{"compound": "L12 Fe3Pt", "space_group": "Pm-3m", "system": "substitutional Ru on the Pt site (Ru_Pt), 1 in 8", "method": "r²SCAN", "remark": "doubtful", "total spin moment ms of the cell [μ_B]": 75.83}
{"compound": "WC-type ZrTe", "system": "substitutional Ca on the Zr site (Ca_Zr), 12.5% Ca", "method": "r²SCAN", "cell length a [Å]": 3.854, "length of lattice vector c [Å]": 3.889, "average of the 6 shortest interatomic distances from the doping site [Å]": 3.016, "change in cell volume per atom [%]": 3.094}
{"compound": "CuMnO2F2", "space_group": "Cmmm", "method": "BEEF-vdW", "net spin moment [μ_B/atom]": 0.6}
{"compound": "Ruddlesden–Popper Ba3Sn2O7", "system": "substitutional Nb on the Sn site (Nb_Sn), 1 in 4", "method": "PBEsol", "remark": "doubtful", "total spin moment ms of the cell [μ_B]": 0.375, "highest spin magnetic moment among all atomic sites [μ_B]": 0.185}
{"compound": "Ga4BP4Sb", "space_group": "R3m", "system": "(11-20) surface plane, 5.7 Å film", "method": "r²SCAN+D4", "DOS within ~0.2 eV of EF [states/eV per atom]": 0.116}
{"compound": "K2MgGeSe4", "space_group": "I-42m", "method": "SCAN", "calculated band gap [eV]": 2.4}
{"compound": "MgZn3Si4N8", "space_group": "C2", "method": "HSE06", "density ρ [g cm⁻³]": 4.474, "⟨dNN⟩ [Å]": 1.820, "cell length a [Å]": 6.332, "b-axis length [Å]": 8.235, "length of lattice vector c [Å]": 6.332, "∠(a, c) of the conventional cell [degrees]": 90.00}
{"compound": "Y4Ir2Pd", "space_group": "R-3m", "system": "(0001) surface plane, 15.6 Å film", "method": "PBEsol", "calculated band gap [eV]": 0.0}
{"compound": "Co2Pd2Ni3", "space_group": "Imm2", "system": "(010) surface, 8.8 Å film", "method": "EAM (force field)", "γ_surf [J/m2]": 1.8}
{"compound": "NbW2S3TeSe2", "space_group": "Cm", "method": "vdW-DF", "remark": "doubtful: it includes the strain energy of another functional's geometry", "E_mix (ref. NbW2S3Te3 and NbW2S3Se3, both Cm) [meV atom⁻¹]": 3.085}
{"compound": "Mn2IrN", "space_group": "P-6m2", "system": "(11-20) surface plane, 4.0 Å film", "method": "HSEsol", "highest spin magnetic moment among all atomic sites [μ_B]": 3.736}
{"compound": "PdNi2B", "space_group": "Cmcm", "system": "substitutional Ga on the B site (Ga_B), 1 in 6", "method": "vdW-DF-cx", "remark": "doubtful: it includes the strain energy of another functional's geometry", "substitutional energy [eV]": 0.9}
{"compound": "Cu2HgGeSe2Te2", "space_group": "Fmm2", "system": "neutral Ge-site vacancy (V_Ge), 32-atom cell", "method": "r²SCAN", "average outward movement of the atoms coordinating the defect site [Å]": -0.128, "largest host-atom relaxation distance [Å]": 0.444}
{"compound": "In5P3Sb2", "space_group": "Imm2", "method": "PBEsol+D3(BJ)", "remark": "doubtful: it includes the strain energy of another functional's geometry", "formation energy from the elements [eV atom⁻¹]": -0.1}
{"compound": "Au6In", "space_group": "P4/mmm", "system": "substitutional Pb on the In site (Pb_In), 1 in 4", "method": "r²SCAN+SOC", "substitutional energy [eV]": 1.1}
{"compound": "La3Co2Si2N3", "space_group": "I4/mmm", "system": "(100) surface plane, 5.7 Å film", "method": "PBEsol", "γ_surf [J/m2]": 1.9}
{"compound": "TaNbCr3Co", "space_group": "P2/m", "method": "BEEF-vdW", "DOS within ~0.4 eV of EF [states/eV per atom]": 1.231, "spin polarisation of the electronic states near the Fermi level [%]": -1.74, "highest spin magnetic moment among all atomic sites [μ_B]": 0.792}
{"compound": "Cs2Al2As2O9", "space_group": "P-1", "system": "substitutional Sb on the As site (Sb_As), 1 in 4", "method": "PBEsol", "calculated largest eigenvalue gap in the neighborhood of the Fermi level [eV]": 3.312, "calculated E_gap (HOMO-LUMO) [eV]": 3.312}
{"compound": "TaCo5", "space_group": "Cmmm", "method": "r²SCAN", "net spin moment [μ_B/atom]": 1.1}
{"compound": "K3In2Br5", "space_group": "I4/mmm", "system": "(110) surface plane, 13.0 Å film", "method": "PBEsol", "E_vac − E_CBM [eV]": 2.3}
{"compound": "Sr2CdSb2", "space_group": "Cmc21", "system": "(100) surface plane, 4.7 Å film", "method": "HSE06", "calculated lowest direct bandgap [eV]": 0.996}
{"compound": "half-Heusler ThRhSb", "system": "(110) surface plane, 9.4 Å film", "method": "TASK", "calculated band gap [eV]": 0.6}
{"compound": "Ba4ZnIn2", "space_group": "I4/mmm", "system": "Ga substituting for Zn, 1 in 4", "method": "mBEEF", "DOS within ~0.4 eV of EF [states/eV per atom]": 0.888}
{"compound": "MgYCo2Cu2", "space_group": "Imm2", "method": "r²SCAN", "DOS within ~0.4 eV of EF [states/eV per atom]": 0.647, "spin polarisation of the electronic states near the Fermi level [%]": -29.38, "highest spin magnetic moment among all atomic sites [μ_B]": 1.350}